Calculated properties

zinc-blende GaAs (No. 216), gallium–arsenic divacancy (VGa–VAs), charge -1, spin 1/2, about Cs symmetry, nucleus: As with 4 Ga at 2.45 to 2.46 Å, 6.21 Å from the atom with the most spin, mean of 2 alike | r2SCAN on HSE06 geometries (remark: this charge is never the stable one) | ⁷⁵As NQCC 6.80 MHz | spin density integrated over the atom's Voronoi cell 0.014 electrons